Computed values

According to r2SCAN+rVV10, the etch step (*Si)SiCl3 + HCl(g) → *SiH + SiCl4(g) (HCl breaking the last Si-Si back bond; once the site has reacted with 2 Cl2; Ge in place of one of the site's Si neighbours) on Si(100) 2×1 with both atoms of every dimer bearing one Cl (1.18 nm² supercell) (remark: includes the strain of a crowded layer; other bonds change too; the saddle covers only a later part of the step) has a ΔZPE from the path's initial state to the transition state of -0.07 eV and a zero-point correction to the apparent activation barrier, measured from the separated reactants of -0.05 eV.
At the ωB97M-V/SMD//B3LYP-D4 level, TS1 (Si(OH)3-OSiH3 + HF, Si–O cleavage, SiO2 cluster model, aq.) (no further explicit waters, etchant at 1 mol/L, associative path; at this point: Si-F forms and H transfer) shows a Si(central)–O(leaving) Wiberg index of 0.71, an intrinsic atomic orbital partial charge on the central silicon atom of 1.96 e, an IAO atomic charge on the departing O atom of -1.03 e and a WBI of the forming Si–F bond of 0.20.
At the RPBE//rev-vdW-DF2 level, SiClI2* → SiClI* + I* on the Si-terminated CoSi2(111) surface (remark: not checked against measurements) shows a ΔEr (each adsorbed species calculated separately) of -0.43 eV.
According to PBE0-D3(BJ)/SMD//B3LYP-D4, the aqueous cleavage of the Si-N bond of Si(NH2)3-NH2 (a cluster model of silicon nitride) by OH⁻ (3 further explicit waters, etchant at 1 mol/L, associative path) (remark: this method missed its lab check) has a ΔG of the reactant complex vs. separated reactants (25 °C) of 26.3 kJ mol⁻¹, a free energy of the Si–O bond-forming transition state TS1 relative to the isolated reactants at 25 °C of 73.6 kJ mol⁻¹, a Gibbs free energy of the first intermediate (adduct) relative to the separated reactants at 25 °C of 44.4 kJ mol⁻¹, a relative free energy of the second transition structure (H transfer) at 25 °C, with the sum of the isolated reactants set to zero of 41.2 kJ mol⁻¹, a Gibbs energy ΔG of the 2nd intermediate (addition complex) relative to the infinitely separated reactants at 25 °C of 30.1 kJ mol⁻¹ and a free energy of the product complex with respect to the isolated reactants at 25 °C of -35.9 kJ mol⁻¹.
According to ωB97M-V//ωB97X-D3(BJ), gaseous HfF3(NH2) (name: amidotrifluorohafnium) has a Hf 5d component of the MO hosting the attached electron after geometry relaxation of the anion of 40 %, a Hf 6s component of the MO hosting the attached electron after geometry relaxation of the anion of 40 %, an added-electron orbital character not attributable to occupied free-atom shells (geometry-optimized anion) of 13 % and an rms radius of the anion orbital holding the extra electron after geometry relaxation of 1.9 angstrom.
At the r²SCAN level, the 90° Shockley partial in CdTe in F-43m (Burgers vector 1/6⟨112⟩, line along ⟨110⟩, glide plane (111), core structure: glide set, unreconstructed, dipole array with cores 22 Å apart) (remark: not checked against measurements; the cell has little or no gap, so it may not be converged) shows a θ_min at the Cd core of 89 ° and a maximum bond angle at the Cd core of 122 °.
At the r2SCAN+rVV10 level, tetragonal (P42/nmc) HfO2 with Al on 6.25% of the cation sites and compensating vacancies on 1.56% of the O sites (clamped to the polar phase's (111) plane at +1% biaxial strain, in its own lowest orientation, one quasi-random Hf30Al2O63 cell) (remark: the tetragonal cell is distorted, and is tetragonal only on average) shows a volumetric mass density of 9.993 g/cm³ and an effective phonon frequency of the polar modes of 239 cm-1.
According to HSE06, an O vacancy near the interface of HfO2/SiO2 on Si(001) (0.1 Å into the amorphous SiO2 from interface 2, the first interface of SiO2 with HfO2, at a site bonded to 2 Hf + 1 Si) (remark: one site in one model; shallow levels aren't counted) has an equilibrium charge state at EF = E_VBM of Si of 2 e and an equilibrium charge state at EF = EC in Si of 0.00 e.